First-principles data

## Ti6BAs2 in P-62m
DFT (r2SCAN) results
shear elastic modulus: 105 GPa
Young's modulus (Y): 256 GPa